Simulation summary

Crystal & Case & Method & Remark & Result \\
\hline
bare molybdenum(110) & diethylzinc adsorbed on a full inhibitor layer of butanethiol (bound by BuSH → C4H9S* + ½ H2; 5.9 per nm²), less one molecule per cell,, 1.54 nm² periodic slab, gas held at 10 Pa & transition-state theory on optB88-vdW//r2SCAN+rVV10 & not checked against measurements; with estimated vibrations & log10 of the equilibrium fractional coverage by the intact molecule, ignoring reactions (250 °C) -8.5 \\
a-SiO$_2$ (4.1 OH/nm²) & reaction O-H* + RuCpEt(CO)2 → O-Ru(C5H5)(CO)2* + C2H6 (RuCpEt(CO)2 = dicarbonyl(cyclopentadienyl)(ethyl)ruthenium) at a full inhibitor layer of acetic acid (bound by AcOH + OH* → C2H3O2* + H2O; 3.4 per nm²), less one molecule per cell,, 1.45 nm² periodic slab, gas held at 10 Pa & transition-state theory on rev-vdW-DF2//r2SCAN+rVV10 & not checked against measurements; one patch of a glass that a learned potential made; the slab has a lower form; with estimated vibrations & log10 of the net rate per site in s⁻¹, ignoring competing reactions (150 °C) -12.1; log10 of the net rate per site in s⁻¹, ignoring competing reactions (250 °C) -10.0; log10 of the net rate per site in s⁻¹, ignoring competing reactions (350 °C) -8.6 \\
bare copper(111) & reaction [C6H6N]* + AlHMe2 → Me* + [C6H6N]AlHMe (AlHMe2 = hydridodimethylaluminium) at a full inhibitor layer of aniline (bound by aniline → C6H6N* + ½ H2; 5.4 per nm²), 1.48 nm² periodic slab, gas held at 10 Pa & transition-state theory on r2SCAN+rVV10 & not checked against measurements; a lower path may exist; an inhibitor lifts off the surface, over an unknown barrier; from a constrained structure, not a true saddle; includes a rearrangement of the surface; its electronic state is in doubt; the top may be a constrained point on the way into the layer; with estimated vibrations & log10 of the prefactor of the reaction from the adsorbed state in s⁻¹ (250 °C) 12.7; log10 of the rate constant of the reaction from the adsorbed state in s⁻¹ (250 °C) -20.2 \\
bare tungsten(110) & tetrakis(dimethylamido)hafnium adsorbed on a full inhibitor layer of butylsilane (bound by SiH3(nBu) → SiC4H11* + ½ H2; 4.7 per nm²), less one molecule per cell,, simulation cell cross-section 1.48 nm² & r2SCAN+rVV10 & not checked against measurements; the reference layer relaxed to a lower form & molecular adsorption energy (negative if bound) -0.84 eV \\
clean TiN(100) surface & reaction [CH3O3S]* + Ru(tmm)(CO)3 → [CH3O3S]Ru(tmm)(CO)2* + CO (Ru(tmm)(CO)3 = tricarbonyl(trimethylenemethane)ruthenium) at a full inhibitor layer of methanesulfonic acid (bound by MeSO3H → CH3SO3* + ½ H2; 5.6 per nm²), less one molecule per cell,, 1.78 nm² periodic slab, gas held at 10 Pa & transition-state theory on r2SCAN+rVV10 & not checked against measurements; from a constrained structure, not a true saddle; its electronic state is in doubt; with estimated vibrations & log10 of the net rate per site in s⁻¹, ignoring competing reactions (150 °C) -17.0; log10 of the net rate per site in s⁻¹, ignoring competing reactions (250 °C) -14.2; log10 of the net rate per site in s⁻¹, ignoring competing reactions (350 °C) -12.3 \\
a-HfO$_2$ (6.7 OH/nm²) & reaction O-H* + MoCp2H2 → O-MoH(C5H5)2* + H2 (MoCp2H2 = bis(cyclopentadienyl)dihydridomolybdenum), 1.19 nm² periodic slab, gas held at 10 Pa & transition-state theory on HSE06-D3(BJ)//r2SCAN+rVV10 & r2SCAN+rVV10 missed its lab check on sticking probabilities; one patch of a glass that a learned potential made; with estimated vibrations & Arrhenius activation energy of the reaction from the adsorbed state (250 °C) 2.34 eV; log10 of the rate constant of the reaction from the adsorbed state in s⁻¹ (250 °C) -9.0; log10 of the reverse rate constant in s⁻¹ (250 °C) 3.3; log10 of the reaction probability per collision (250 °C) -12.0 \\
bare ruthenium(0001) & reaction [C4H10O3Si]H* + RuO4 → [C4H10O3Si]ORuO2(OH)* at a full inhibitor layer of butyltrihydroxysilane (bound by Si(nBu)(OH)3 → SiC4H11O3* + ½ H2; 5.1 per nm²), simulation cell cross-section 1.57 nm² & optB88-vdW//r2SCAN+rVV10 & not checked against measurements & transition-state energy (relative to the separated reactants) 0.54 eV; reaction energy (from the separated reactants to the adsorbed products) -1.48 eV \\
amorphous Ta$_2$O$_5$ with 4.7 OH per nm² on which Mo(cht)(CO)$_3$ has adsorbed as Mo(cht)(CO)$_2$* with release of CO & reaction Mo(cht)(CO)2* + H2 → Mo(cht)(CO)(H2)* + CO, simulation cell cross-section 1.27 nm² & ωB97M-V//r2SCAN+rVV10 & not checked against measurements; one patch of a glass that a learned potential made; the ligand could probably leave far faster unaided; the slab has a lower form & activation barrier (from the adsorbed state) 1.58 eV; transition-state energy (relative to the separated reactants) 1.42 eV \\
amorphous Al2O3 with 7.2 OH per nm² & reaction O-H* + MoO2Cl2 → O-MoO2Cl* + HCl at a full inhibitor layer of pinacolborane (bound by HBpin + H* → BC6H12O2* + H2; 2.7 per nm²), less one molecule per cell,, 1.11 nm² cell & r2SCAN+rVV10 & one patch of a glass that a learned potential made; the slab has a lower form & Bader charge of the reacting O atom at the transition state -1.29 e; Bader charge of the reacting H atom at the transition state 0.50 e; Bader charge of the reacting Mo atom at the transition state 2.57 e; Bader charge of the reacting Cl atom at the transition state -0.57 e \\